Computed values

| Crystal | Symmetry | Case | Method | Result |
|---|---|---|---|---|
| diamond cubic silicon | Fd-3m | substitutional Ga neighboring substitutional Au (Ga_Si–Au_Si), total magnetic moment 1 μB for q = -1 and 0 μB for q = -2 | DFT-HSE06 | double acceptor level (2−/−) above Ev 1.10 eV; double acceptor level (2−/−) below Ec 0.03 eV |
| second saddle point on the aqueous HO2⁻ oxidation pathway of the Si-Ge bond of Si(GeH3)(OH)F-GeH3, a cluster model of SiGe | - | 3 further explicit waters, etchant at 1 mol/L, multistep oxidation; at this point: Si-Ge breaks | B3LYP-D4/C-PCM | r(Si–Ge_leaving) 3.343 Å; magnitude of the unstable-mode frequency 47 cm-1 |